Simulation summary

With TASK, we obtain for the oxygen vacancy near the interface between Al2O3 and In-terminated InP(001) (0.1 Å into the amorphous Al2O3 from interface 1, the upper cation-terminated (001) face of InP against Al2O3, at a site bonded to 1 Al + 2 In) (remark: one site in one model; a metastable level in HSE06; includes a wider rearrangement of the stack; not converged with the cell's size; a lower structure may be missing; the same calculation in HSE06 missed its lab check) a transition level above valence band of InP (+2/+1) of 0.25 eV.